formula & symmetry & system & functional & remark & change in work of separation per Cr solute atom vs. the undoped crystal, without surface relaxation [eV] & maximum traction under rigid separation (estimated at the r2SCAN peak-traction opening) [GPa] & relative change in peak traction compared with the pure crystal, estimated at the r2SCAN peak opening [%] \\
\hline
cubic CoSi$_2$ (cobalt disilicide) & Fm$\bar{3}$m & cleavage fracture on a (111) plane decorated with Cr_Co substitutional defects, fluorite-type structure, 2.05 Cr per nm² or 1 per 4 primitive cells of the plane, neutral cell, cut between atomic planes 1.53 Å apart, with Si outermost on both sides & PBEsol on rescaled r2SCAN geometries & not checked against measurements & -0.34 & 28.5 & -2.1 \\